Simulation summary

hydroxylated (0001) surface of hexagonal La₂O₃ with 10.0 OH groups per square nanometer, band of the bend of OH bonded to three La (the 3rd highest in wavenumber of 3 such; 2 modes per cell) at the reacting site after the step O-HfCl3* + H2O → O-HfCl2(OH)* + HCl (earlier: HfCl4 binds at O-H and loses Cl as HCl), cell covering 1.2 square nanometres; r²SCAN+rVV10 (remark: such values missed their lab check in r2SCAN+rVV10; one of several forms of this termination; the product may have lower forms; less sure, as it couples to atoms that were held); intensity-weighted average harmonic wavenumber: 581 cm^-1; ω_harm (D in place of H): 430 cm^-1
amorphous indium-gallium oxide (2:1 In:Ga), O atom (bonded to 3 In and 1 Ga at 1.90 to 2.39 Å), quenched structure 8, no defects; LAK on r²SCAN geometries (remark: such values missed their lab check; a learned potential made the glass); ¹⁷O quadrupolar coupling constant C_Q: -3.33 MHz
amorphous InGaZnO4, O atom (of those within 4 Å) whose 1s level changes most at an O vacancy (charge +2); LAK on r²SCAN geometries (remark: such values missed their lab check; a learned potential made the glass; some sites include a lasting rearrangement of the glass); size of the quadrupole coupling C_Q of ¹⁷O, mean over the 3 sites where it's bonded to 3 In: 5.18 MHz; ¹⁷O NMR quadrupolar coupling magnitude abs(C_Q), averaged over the 7 sites with 1 O–In and 2 O–Ga bonds each: 4.99 MHz; average of abs(C_Q) for oxygen-17 over the 8 sites where it is bound to 1 In, 1 Ga and 1 Zn: 4.72 MHz
single Cu atom adsorbed on the Pt(111) surface at a biaxial tensile strain of 3%; r²SCAN+rVV10 (remark: this method missed its lab check on metal adatoms; the slab's magnetism may be an artefact); ΔE_ads from the free atom (negative = exothermic): -3.821 eV
α-cristobalite SiO2(101) with 4.9 single silanols per nm², band of the O-H stretch of hydrogen-bonded OH bonded to Hf (one mode per cell) at the reacting site after the step O-Hf(C5H5)2Cl* + H2O → O-Hf(C5H5)2(OH)* + HCl (earlier: HfCp2Cl2 binds at O-H and loses Cl as HCl), 1.6 nm² cell; rev-vdW-DF2 (remark: such values missed their lab check in r2SCAN+rVV10; the product may have lower forms); vibrational frequency in the harmonic approximation: 3573 cm^-1
hydroxylated monoclinic HfO2(-111), with 2.3 terminal OH and 2.3 bridging OH per nm², F atom (bonded to Ta, and to Hf of the surface; F-Ta 2.19 Å, F-surface Hf 2.10 Å) of intact adsorbed TaF5, coverage 0.76 per nm²; HSE06 ΔSCF on r²SCAN+rVV10 geometries (remark: its lab check passed, but had no case like this; partly dissociated, with a bond stretched by over 18%; a bond of the surface opens); F 1s core-level binding energy (CLBE, from the surface's pre-adsorption vacuum level, aligned to one measured peak): 690.06 eV
monoclinic ZrO₂ (P2₁/c), C interstitial, spin magnetic moments of 1 and 0 μB in charge states -3 and -4, respectively, metastable in charge state -4; DFT-HSE06 (remark: one charge is never the lowest (negative U); the same atoms are lower as another defect; the host also self-traps holes; such values missed their lab check); emission FWHM at 0 K for hole capture in charge state -4: 0.45 eV
amorphous gallium-zinc oxide (1:2 Ga:Zn), O atom (bonded to 4 Zn; 2.89 Å from the defect) at an O vacancy (charge 0; the missing O was bonded to 1 Ga and 3 Zn; nearest metals Zn at 1.5 Å, Ga at 1.7 Å, Zn at 2.2 Å, Zn at 2.2 Å and Zn at 3.3 Å); DFT-r2SCAN (remark: not checked against measurements; a learned potential made the glass; with the core hole its sign may differ); initial-state O 1s core-level binding energy shift relative to the O average in the defect-free film: 0.01 eV; change in the atom's initial-state O 1s binding energy on introducing the defect: 0.20 eV
amorphous indium-zinc oxide (2:1 In:Zn), Zn atom (neighbours O at 1.97, 1.97, 1.99 and 2.04 Å; nearest metal In at 2.93 Å), quenched structure 8, no defects; DFT-r2SCAN (remark: not checked against measurements; a learned potential made the glass); initial-state Zn 1s core-level binding energy shift relative to the Zn average in the defect-free film: 0.25 eV
magnesium oxide MgO, B dopant on a Mg site neighboring a Li dopant on a Mg site, charge 0, Cs symmetry, atom: the defect's Li, with 6 O and 1 B as neighbours; DFT-r2SCAN; Einstein frequency along the stiffest axis (all other atoms fixed): 459 cm^-1; Einstein-oscillator wavenumber ν̃_E for one atom vibrating along its second-stiffest axis in an otherwise rigid lattice: 429 cm^-1; ν̃_E (softest axis, all other atoms fixed): 337 cm^-1
(Sr, Hf) co-substituted perovskite BaTiO₃ (4 Sr on Ba sites and 4 Hf on Ti sites per 8 formula units), stress-free P1 structure, one SQS configuration, axes of the pseudocubic cell with a ≤ b ≤ c; DFT (LDA) (remark: not checked against measurements; the cell is polar, so this may be a frozen ferroelectric's response; includes local shifts around the defects); P_ion (formal charges): 7.5 μC/cm2
iridium silicide IrSi (Pnma), Os dopant on a Si site; RPBE on r²SCAN geometries (remark: not checked against measurements); Os impurity formation energy, referenced to bulk Os and bulk Si: 3.59 eV
β-ZrF₄(-111) surface, ligand transfer F* + AlCl2(CH3) → Cl* + AlFCl(CH3), which hands Cl to a top Zr atom (originally bonded to 6 F), simulation cell with a 1.80 nm² cross-section parallel to the surface; rev-vdW-DF2//r²SCAN+rVV10 (remark: r2SCAN+rVV10 missed its lab check on barriers; a higher saddle may lie on the way); activation energy from the adsorbed state: 0.58 eV; apparent activation barrier relative to the separated reactants: -0.74 eV; reverse activation barrier relative to the adsorbed products: 0.34 eV; overall barrier including desorption (largest rise from any state to a later one): 1.35 eV
MoCl₅ on Si(110) whose top Si atoms each carry one H, molecular adsorbate, areal density 0.80 nm⁻²; r²SCAN+rVV10 (remark: the gap nearly closes, so it's sensitive to the cell and method); Bader charge on the adsorbate (net, positive for electron loss): -0.22 e; change in vacuum level on adsorption: 0.31 eV; magnitude of the net Hirshfeld spin moment on the adsorbate: 1.18 Bohr magnetons
polar Pca2_1 Hf₀.₅Zr₀.₅O₂(001) slab between two ZrN(110) electrodes held at the same potential, 8 cation monolayers, chemically ordered, rocksalt ZrN epitaxially strained to the ferroelectric, atomically sharp interfaces, monodomain, P referenced to the Fm-3m fluorite phase; PBEsol with a finer k-mesh on r²SCAN+rVV10 geometries (remark: the same calculation in HSE06 missed its lab check; the electrode is strained by up to 6.4%; an electrode reconstructed); Φn (P pointing away from the interface): 0.99 eV; Schottky barrier for electrons ΦBn (P toward the contact): 0.70 eV; p-type Schottky barrier with polarisation pointing away from the interface: 3.05 eV; hole barrier height for polarization directed toward the interface: 3.33 eV
HF adsorbed at 3.1 nm⁻² on fluorinated bixbyite Y₂O₃(111) bearing 3.1 bridge-bonded F per nm², simulation cell with a 1.94 nm² cross-section parallel to the surface; r²SCAN+rVV10 (remark: a rebuilt layer, which a real surface needn't reach); Ev of the slab's upper half relative to E_vac: -5.25 eV; CBM of the slab's upper half vs. vacuum: -1.05 eV
S at the coincidence boundary between Ru (0001) and WC-prototype TaN (0001) terminated by Ta, one solute per 1.01 nm² of interface, lattice-matched at 16:13 surface cells with a 13.9° twist, mismatch strain of 2.2% and 2.2% taken up by TaN; RPBE (remark: the same calculation in r2SCAN missed its lab check; an idealized interface, with no sites tried inside the TaN; the conductor would break within itself first); Rice-Wang change in work of separation per solute atom, solute on the Ru fracture surface (negative if embrittling): -2.91 eV
HfZrO4 (Cmmm), Ce on Zr's site; DFT-r2SCAN; shortest Ce–O bond length, q = -1: 2.28 Å; Δr(Ce) from the lattice site, q = -1: 0.00 Å
Pt on Si's site near the interface of SiO2 on Si0.75Ge0.25(001) strained to Si, depth in Si₀.₇₅Ge₀.₂₅ = 3.4 Å, relative to interface 1; TASK (remark: one site in one model); thermodynamic charge transition level ε(0/-1) referenced to the Si₀.₇₅Ge₀.₂₅ valence band maximum: 0.47 eV
a-Ru₇₂Al₁₈O₁₀, prepared by the melt-quenching technique; LDA on PBEsol geometries (remark: its elements have begun to separate, so it may depend on the cell's size; a learned potential made the glass); N(EF): 0.82 states/(eV atom)
tantalum aluminum carbide Ta₂AlC (P6₃/mmc), Cd dopant on a C site; DFT-r2SCAN; magnetic moment on the Cd atom: 0 Bohr magnetons; defect relaxation volume: 21.8 Å3; minimum Cd-Ta distance: 2.48 Å; minimum Cd-C distance: 3.09 Å
reaction IrCp(CO)2* → Ir(cyclo[CCHCHCHCH])(CO)2* + H* on Ir(111) precovered with 5.0 O per nm², 1.61 nm² of surface per periodic cell; optB88-vdW//rev-vdW-DF2 (remark: the same calculation in rev-vdW-DF2 missed its lab check on clean surfaces' barriers); ETS relative to the gas-phase reactant: -2.07 eV; transition-state energy relative to that on the clean surface, both referenced to the gas phase: 0.58 eV
gaseous SbCl3(NH3), name: amminetrichloroantimony; G0W0@ωB97X-D3(BJ)//ωB97X-D3(BJ); binding energy of occupied level 1, counted from the highest, with levels of like energy grouped: 9.9 eV
gallium arsenide GaAs, Ga-on-As antisite defect neighboring a S dopant on an As site, charge -1, atom: S with 4 Ga at 2.42 to 2.59 Å, part of the defect; DFT-r2SCAN; S Bader charge q (ground state): -0.88 e
In at the coincidence interface of Cu(111) with N-terminated wurtzite AlN(000-1), one solute atom per 0.72 nm², matched at 13:9 surface cells, rotated by 13.9°, AlN strained by -2.2% and -2.2%; DFT-r2SCAN (remark: this method missed its lab check; an idealized interface, with no sites tried inside the AlN; the cell's two interfaces act on each other across the thin layer; the fracture surfaces are metastable; the conductor would break within itself first); Rice-Wang change in work of separation per solute atom, solute on the Cu fracture surface (negative if embrittling): -0.45 eV; solute-induced change in work of separation, with the solute on the Cu side after fracture: -0.10 J m⁻²
MgZnO₂, Pmc2₁ phase, with 12.5% of Mg replaced by Ga (2.6 × 10^21 cm^-3), ordered alloy, neutral dopants in a periodic supercell, undoped r2SCAN lattice parameters, without SOC; TASK on r²SCAN geometries (remark: the same calculation in HSE06 missed its lab check); Fermi energy measured from the top of the valence band: 4.875 eV; energy upshift ΔE of the fundamental absorption edge: 1.123 eV; electron optical mass: 0.602 m_e; intraband plasma frequency: 2.46 eV
interstitial H near the pseudomorphic Al₀.₅Ga₀.₅N/GaN(0001) interface, depth 6.3 Å in Al₀.₅Ga₀.₅N from interface 1, GaN Ga-face (0001) contacting Al₀.₅Ga₀.₅N, coordination 1 Ga + 1 N (q = +1) and 1 Al + 2 Ga (q = -1); DFT-HSE06 (remark: one site in one model; a metastable level; the H stays a proton, with its electrons on the stack's own atoms; its depth differs with its charge; this method missed its lab check); thermodynamic charge transition level ε(0/-1) referenced to the GaN valence band maximum: 1.99 eV; Ec − E(0/-1), GaN: 1.22 eV; thermodynamic charge transition level ε(0/-1) referenced to the Al₀.₅Ga₀.₅N valence band maximum: 2.22 eV; Ec − E(0/-1), Al₀.₅Ga₀.₅N: 1.93 eV
gas-phase reaction RuH₂(PF₃)₄ + HCl → RuHCl(PF₃)₄ + H₂; ωB97M-V//ωB97X-D3(BJ) (ωB97X-V for some structures) (remark: this method missed its lab check on activation energies); enthalpic barrier at 298 K from infinitely separated reactants along the singlet reaction path: 173.5 kJ mol⁻¹
C (Fd-3m), Be substitutional neighboring a Ge substitutional, most favourable atomic arrangement for each defect charge; DFT-r2SCAN (remark: the pair may not be bound); lowest principal value of the force dipole tensor at defect charge q = -2, Fermi level at the top of the valence band (positive when it dilates the crystal): 38.4 eV; P2 (principal elastic dipole components ordered P1 ≤ P2 ≤ P3, positive = expansive), q = -2, EF = E_VBM: 42.0 eV; largest elastic dipole eigenvalue at charge -2, Fermi energy at the valence-band maximum (positive if the lattice expands): 42.0 eV
rhombohedral BaTiO₃, Li dopant on a Ba site; DFT-HSE06 (remark: the host's gap is unsure; not checked against measurements); (3+/1+) defect level above the top of the valence band: 0.86 eV; (3+/1+) defect level below the bottom of the conduction band: 3.30 eV; (1+/1−) defect level above the top of the valence band: 0.91 eV; (1+/1−) defect level below the bottom of the conduction band: 3.24 eV
Ge, S substitutional neighboring a Ge vacancy, at the measured lattice, charge +1, spin 1/2, about Cs symmetry, nucleus: Ge with 4 Ge at 2.44 to 2.48 Å, 5.85 Å from the atom with the most spin, mean of 2 alike; r²SCAN on HSE06 geometries (remark: probably depends on the cell's size; sensitive to the k-mesh); spin-up minus spin-down electron count in the atom's Voronoi cell: 0.037 electrons
V_O–H complex near the Ge(001)/HfO₂ interface, interface 1 (upper Ge(001) against HfO₂) + 0.4 Å into a-HfO₂; DFT-r2SCAN (remark: one site in one model; the passivant doesn't stay bonded at the defect; includes a wider rearrangement of the stack; the same calculation in HSE06 missed its lab check); Et − Ev (+3/+1), Ge: 0.01 eV